Formula & Symmetry & Case & Functional & Remark & Result \\
\hline
hexagonal ZnPtSr & P-6m2 & (11-20)-oriented surface, film thickness 10.8 Å & HSE12s+SOC & doubtful: it includes the strain energy of another functional's geometry & surface energy 0.85 J/m² \\
monoclinic Zn$_3$CuPt & C2/c & - & DFT (r2SCAN) & - & lattice constant a 4.573 Å; lattice constant b 13.55 Å; lattice constant c 4.561 Å; density 11.20 g/cm³; mean distance to the nearest neighbour 2.643 Å; β of the conventional cell 107.3 ° \\
tetragonal ZrMgN$_2$ & I4$_1$/amd & (101)-oriented surface, film thickness 16.0 Å & PET-OMAD-S (machine-learned potential) & - & surface energy 1.71 J/m² \\
HfZrV4 & F-43m & - & DFT (r2SCAN) & - & lattice constant a 7.310 Å \\
orthorhombic SnIn$_3$Cu$_4$ & Pmm2 & lead on the indium site (site 2 of 3), on 1 of 12 sublattice sites & DFT (r2SCAN) & - & lattice constant a 3.533 Å; lattice constant b 4.130 Å; lattice constant c 9.745 Å; mean distance from the doped site to its 7 nearest neighbours 2.854 Å; change in volume per atom 0.907 % \\
monoclinic Ta$_3$Si$_5$C$_8$ & Pm & gallium on the silicon site (site 4 of 5), on 1 of 10 sublattice sites & DFT-PBEsol & - & density of states within about 0.4 eV of the Fermi level 0.355 states/eV per atom \\
orthorhombic Hg$_2$CdSeTe$_2$ & Cmc2$_1$ & (100)-oriented surface, film thickness 20.2 Å & DFT (LDA) & - & theoretical band gap 0.32 eV \\
hexagonal Fe$_2$CuAgO$_4$ & P-6m2 & - & DFT (r2SCAN) & - & lattice constant a 3.028 Å; lattice constant c 11.97 Å \\
tetragonal PdTiZr & I4mm & (110)-oriented surface, film thickness 11.2 Å & DFT (r2SCAN) & - & work function 3.83 eV \\
tetragonal Al$_4$NiRh$_3$ & P4/mmm & cobalt on the rhodium site (14-fold site), on 1 of 12 sublattice sites & DFT-PBEsol & - & density of states within about 0.4 eV of the Fermi level 0.381 states/eV per atom \\
chalcopyrite-type ZnGeP$_2$ & - & nickel on the zinc site, on 1 of 8 sublattice sites & PBEsol+DMFT & - & largest lasting moment of a d shell in the paramagnet 0.269 μB; largest instantaneous moment of a d shell 0.936 μB \\
orthorhombic AlAu$_6$Pd & Fmmm & - & hybrid DFT (HSE06) & - & theoretical band gap 0.00 eV \\
L12 Pt$_3$Cr & - & tantalum on the platinum site, on 1 of 24 sublattice sites & DFT-PBEsol & - & density of states within about 0.4 eV of the Fermi level 1.010 states/eV per atom; spin polarisation near the Fermi level 53.56 %; net spin moment of the cell 22.17 μB; largest spin moment on one atom 2.837 μB \\
tetragonal In$_2$Ti$_4$C & I4$_1$/amd & molybdenum on the titanium site (13-fold site), on 1 of 16 sublattice sites & MACE-MPA-0 (machine-learned potential) & - & substitution energy 0.94 eV \\
trigonal Ti$_2$NbCr$_3$N$_6$ & P3m1 & neutral chromium vacancy (site 2 of 3), supercell of 48 atoms & DFT (r2SCAN) & - & density of states within about 0.4 eV of the Fermi level 0.267 states/eV per atom; spin polarisation near the Fermi level -11.17 %; net spin moment of the cell 29.46 μB; largest spin moment on one atom 2.550 μB \\
tetragonal Au$_6$NiMg & P4/mmm & calcium on the magnesium site, on 1 of 4 sublattice sites & r2SCAN+SOC & doubtful: it includes the strain energy of another functional's geometry & substitution energy -0.17 eV \\
cubic Laves phase Cr$_2$Nb & - & gold on the niobium site, on 1 of 8 sublattice sites & rev-vdW-DF2 & doubtful: it includes the strain energy of another functional's geometry & substitution energy 0.38 eV \\
rhombohedral InSbGeTe$_4$ & R3m & - & DFT (LDA) & - & volume 28.9 Å³ per atom \\
K2BeO2 & P21/c & (010) surface, 5.7 Å film & DFT-PBEsol & - & mean distance to the nearest neighbour 1.890 Å; distance between the film's outermost nuclei 5.327 Å; shortest distance between two atoms 1.484 Å \\
CoGe & Pnma & - & SevenNet-l3i5 (machine-learned potential) & - & volume 13.4 Å³ per atom \\
Fe4NiAl5 & P4/mmm & - & DFT-PBEsol & - & volume 11.5 Å³ per atom \\
monoclinic V$_2$NiS$_4$ & C2/m & (001)-oriented surface, film thickness 10.4 Å & vdW-DF2 & - & work function 5.54 eV \\
Cu$_2$RhHf$_3$ & - & (110)-oriented slab, approx. thickness: 9 Å, orientation: {110} (parent cubic basis), substitution: Au for outermost Cu & vdW-DF3-opt1 & - & work function 4.31 eV \\
trigonal AlAg & P-3 & neutral antisite silver on the aluminum sublattice, supercell of 36 atoms & DFT-PBEsol & - & density of states within about 0.4 eV of the Fermi level 0.251 states/eV per atom \\
monoclinic Y$_2$BaSeS$_2$ & C2/m & - & DFT (r2SCAN) & - & density of states within about 0.4 eV of the Fermi level 0.382 states/eV per atom; energy of mixing from BaY2S3 and BaY2Se3 in the P-3m1 structure 3.890 meV/atom \\
hexagonal SnNi$_6$Pt & P-6m2 & neutral oxygen in an interstitial position, supercell of 24 atoms & r2SCAN+rVV10 & - & density of states within about 0.4 eV of the Fermi level 1.028 states/eV per atom; spin polarisation near the Fermi level -43.85 %; net spin moment of the cell 8.659 μB; largest spin moment on one atom 0.550 μB \\
Sr2Pd & I4/mcm & (101) surface, 7.6 Å film & HSE12s & doubtful: the cell's symmetry or starting geometry may have kept it from a lower structure & work function 2.68 eV \\
tetragonal Al$_5$RhCa & P4/mmm & - & DFT (r2SCAN) & - & lattice constant a 4.293 Å; lattice constant c 6.879 Å \\
rhombohedral AlZn$_3$Sc$_4$ & R-3m & (11-20)-oriented surface, film thickness 7.0 Å & HSE12 & - & theoretical band gap 0.00 eV \\
hexagonal Nb$_2$Se$_3$Te & P-6m2 & - & HISS & - & density of states within about 0.4 eV of the Fermi level 0.649 states/eV per atom \\
monoclinic Sc$_2$Te$_3$ & C2/m & (010)-oriented surface, film thickness 6.1 Å & HSEsol & - & ionization potential 5.29 eV \\
orthorhombic Ru$_2$WV$_3$ & Cmmm & - & DFT-PBEsol & - & energy of formation -0.23 eV per atom \\